compound & space group & case & functional & remark & result & observed \\
\hline
inverse Heusler Mn₂RuSn & F4̄3m, No. 216 & - & DFT (r2SCAN) & - & average volume per atom 16 Å3/atom & - \\
ScTaO4 & C2/m & - & SevenNet-l3i5 (machine-learned potential) & - & formation energy from the elements -3.2 eV per atom & - \\
AlSb & F-43m & -2.4% biaxial strain in the (001) plane & hybrid DFT (HSE06) & - & calculated min. direct gap 2.392 eV; total energy per atom referenced to zero strain 10.09 meV per atom; half-trace of the in-plane stress tensor (compression negative) -2.333 GPa & unstrained AlSb (F-43m): smallest direct gap 2.3 eV (300 K) \\
Zr₃Ru & Immm, No. 71 & - & optB86b-vdW & - & mean density of states in a window of roughly ±0.2 eV centred on EF 0.996 states/eV per atom; average Fermi velocity 3.467 10⁵ m/s & - \\
ordered MoSn₁.₅Ge₀.₅ & Fmm2, No. 42 & - & PET-OMat-S (machine-learned potential) & without LO-TO splitting & highest optical phonon frequency at Γ 238 cm-1 & - \\
CsCaTlF4 & I4mm & - & DFT (PBEsol) & - & calculated bandgap energy 4.4 eV & - \\
MgCdPbZnSe₄ & I4̄, No. 82 & +2% uniaxial strain along [110], other dimensions held & DFT (PBEsol) & - & εs 11 & - \\
B₆NP₅ & Pmm2, No. 25 & - & PET-OMat-S (machine-learned potential) & - & formation energy from the elements -0.4 eV per atom & - \\